Simulation summary

At the LAK level, hexagonal ReB2 (P63/mmc) (at 4 GPa) shows a density of states within about 0.2 eV of the Fermi energy of 0.199 states/eV per atom.
According to PET-OMat-S (machine-learned potential), W2MoSi6 (C222) (+2% biaxial strain in the (001) plane) has a lowest zone-centre optic mode frequency (negative when imaginary) of 138.6 cm⁻¹.
According to rVV10, Bi5SbSe3Te3 (P3m1) has a length of lattice vector a of 4.394 Å, a lattice parameter c of 23.86 Å, a density ρ of 7.436 g/cc and an avg. NN distance r_NN of 3.069 Å.
According to DFT (PBE), ReSnS₂Se₂ (P3m1, #156) (-3% (0001) biaxial strain) has a density of states within about 0.4 eV of the Fermi energy of 0.543 states/eV per atom.